Within DFT (r2SCAN), orthorhombic Al2 O12 P3 Rb3 [Cmc2₁, orthorhombic] is found to have an electron effective mass along c of 0.51 m_e, a conduction-band effective mass along b of 0.52 m_e and an effective electron mass in the a direction of 0.52 m_e.
Sr3Hf2O7 [Ccce] was studied in DFT (r2SCAN), where its conduction-band effective mass along b equals 0.63 m_e, its effective electron mass in the a direction equals 0.74 m_e and its electron effective mass along c equals 1.2 m_e.
Within r2SCAN+rVV10, monoclinic S5 Sr6 [C2/m, monoclinic] is found to have a conduction-band effective mass at 28° from the c axis of 0.55 m_e, a conduction-band effective mass 28° off the bc-plane normal of 0.58 m_e and a conduction-band effective mass along b of 0.59 m_e.
Within r2SCAN+rVV10, C11H18Cl2N4OPdS [P-1] is found to have an electron effective mass at 8° from [110] of 1.6 m_e and an electron effective mass at 12° from [1−10] of 8.0 m_e.
monoclinic Cu1 S1 Sc1 Se1 [C2/m, monoclinic] was studied in DFT (r2SCAN), where its conduction-band effective mass at 10° from the c axis equals 0.63 m_e, its conduction-band effective mass along b equals 1.1 m_e and its conduction-band effective mass 10° off the bc-plane normal equals 2.9 m_e.
Within r2SCAN+rVV10, Ba3La2UAs6 [C2/m] is found to have a conduction-band effective mass along b of 18 m_e, an effective electron mass in the a direction of 20 m_e and an effective mass of electrons along the ab-plane normal of 28 m_e.
trigonal Ba3 O9 Sn1 Ta2 [P-3m1, trigonal] was studied in DFT (r2SCAN), where its ab-plane effective electron mass equals 1.9 m_e and its electron effective mass along c equals 4.7 m_e.
Within r2SCAN+rVV10, monoclinic Cd1 Cl2 O2 Ra2 [C2/m, monoclinic] is found to have a conduction-band effective mass along b of 0.37 m_e, an electron effective mass along c of 0.39 m_e and an effective electron mass along a* of 0.42 m_e.
K2RhTe3O12 [R-3m] was studied in DFT (r2SCAN), where its ab-plane effective electron mass equals 22 m_e and its electron effective mass along c equals 4.4 m_e.
triclinic C₂₄H₃₂FeN₈O₄ [P-1, triclinic] was studied in r2SCAN+rVV10, where its conduction-band effective mass at 5° from the c axis equals 2.2 m_e and its effective mass of electrons at an angle of 6° to the crystallographic a axis equals 4.3 m_e.
tetragonal Br4 Cs2 F2 Rh1 [I4/mmm, tetragonal] was studied in r2SCAN+rVV10, where its ab-plane effective electron mass equals 8.7 m_e and its electron effective mass along c equals 5.7 m_e.
Zn4MnO5 [Cm] was studied in r2SCAN+U, where its electron effective mass at 16° from [101] equals 0.22 m_e and its electron effective mass perpendicular to that direction equals 0.23 m_e.
monoclinic Er1 Na1 O6 Si2 [C2/c, monoclinic] was studied in DFT (r2SCAN), where its conduction-band effective mass at 8° from the c axis equals 0.44 m_e and its electron effective mass perpendicular to that direction equals 0.47 m_e.
Within r2SCAN+rVV10, triclinic C₈H₆ClNO₄ [P-1, triclinic] is found to have an electron effective mass at 17° from [111] of 3.0 m_e, an effective mass of electrons at an angle of 23° to the crystallographic a axis of 5.5 m_e and a conduction-band effective mass 19° off the ac-plane normal of 28 m_e.
Tl3Bi3NpSe8 [R-3m] was studied in r2SCAN+rVV10, where its ab-plane effective electron mass equals 0.40 m_e and its electron effective mass along c equals 0.33 m_e.
Within r2SCAN+rVV10, orthorhombic C₄H₂ClN₃O₂ [Pna2₁, orthorhombic] is found to have an electron effective mass along c of 2.6 m_e and an effective electron mass in the a direction of 3.2 m_e.